## AlSH [P-6m2, no. 187]
LDA results
DOS near E_F (about ±0.2 eV): 0.165 states/eV per atom
⟨v_F⟩: 7.772 10⁵ m/s

## Pt6SiGe3 [C2/m], -0.8% uniaxial strain along [100]
PBEsol results
remark: without LO-TO splitting
highest-frequency Γ mode without LO–TO splitting: 267 1/cm